{"formula": "aqueous-phase [Sn(C₃H₃O₄)(H₂O)₃]+", "case": "distorted seesaw, singlet, ligand bound by 1 carboxyl O, protonated at carboxyl O; ligand, in any protonation state: malonate", "xc": "ωB97M-V/SMD//B3LYP-D4 with no outer waters", "HOMO energy [eV]": -10.080, "LUMO energy (may be a diffuse state) [eV]": 0.491, "continuum solvation energy [kJ/mol]": -313.7, "dipole moment (about the center of mass) [D]": 10.04}
{"formula": "aqueous-phase [YBr(H₂O)₇]2+", "case": "eight-coordinate square antiprism, spin singlet", "xc": "ωB97M-V/SMD//B3LYP-D4 with no outer waters", "HOMO energy [eV]": -9.593, "LUMO energy (may be a diffuse state) [eV]": 0.265, "continuum solvation energy [kJ/mol]": -946.7, "dipole moment (about the center of mass) [D]": 17.29}
{"formula": "triply charged cation [Rh(C₂H₃N₃)(H₂O)₅]³⁺ in water", "case": "octahedral, singlet, ligand bound by 1 ring N, protonated at ring N; ligand, in any protonation state: 1,2,4-triazole", "xc": "ωB97M-V/SMD//B3LYP-D4 with no outer waters", "HOMO energy [eV]": -10.959, "LUMO energy (may be a diffuse state) [eV]": -0.722, "continuum solvation energy [kJ/mol]": -1790.8, "dipole moment (about the center of mass) [D]": 4.41}
{"formula": "aqueous-phase [V(H₂PO₄)(H₂O)₅]2+", "case": "octahedral, triplet, ligand bound by 1 phosphoryl O, protonated at phosphoryl O ×2; ligand, in any protonation state: phosphate", "xc": "ωB97M-V/SMD//B3LYP-D4 with no outer waters", "HOMO energy [eV]": -10.688, "LUMO energy (may be a diffuse state) [eV]": -1.062, "continuum solvation energy [kJ/mol]": -964.2, "dipole moment (about the center of mass) [D]": 18.76}
{"formula": "aqueous-phase [Hf(C₆H₄O₂)(H₂O)₆]2+", "case": "dodecahedral, singlet, ligand bound by 2 phenolic O; ligand, in any protonation state: catecholate", "xc": "ωB97M-V/SMD//B3LYP-D4 with no outer waters", "HOMO energy [eV]": -7.919, "LUMO energy (may be a diffuse state) [eV]": 0.359, "continuum solvation energy [kJ/mol]": -982.2, "dipole moment (about the center of mass) [D]": 23.93}
{"formula": "aqueous-phase [Pt(C₂H₆NO)(H₂O)₂]+", "case": "square planar, singlet, ligand bound by 1 alcohol O and 1 amine N; ligand, in any protonation state: ethanolamine", "xc": "ωB97M-V/SMD//B3LYP-D4 with no outer waters", "HOMO energy [eV]": -8.898, "LUMO energy (may be a diffuse state) [eV]": 0.568, "continuum solvation energy [kJ/mol]": -315.0, "dipole moment (about the center of mass) [D]": 8.88}
{"formula": "aqueous [Te(H2PO4)(OH)3]", "case": "seesaw, singlet, ligand bound by 1 phosphoryl O, protonated at phosphoryl O ×2; ligand, in any protonation state: phosphate", "xc": "ωB97M-V/SMD//B3LYP-D4 with no outer waters", "HOMO energy [eV]": -10.899, "LUMO energy (may be a diffuse state) [eV]": 0.134, "continuum solvation energy [kJ/mol]": -212.5, "dipole moment [D]": 18.43}
{"formula": "aqueous [Rh(NH3)3(H2O)3]³⁺", "case": "octahedral, singlet", "xc": "ωB97M-V/SMD//B3LYP-D4 with no outer waters", "HOMO energy [eV]": -11.462, "LUMO energy (may be a diffuse state) [eV]": 0.094, "continuum solvation energy [kJ/mol]": -1905.3, "dipole moment (about the center of mass) [D]": 2.36}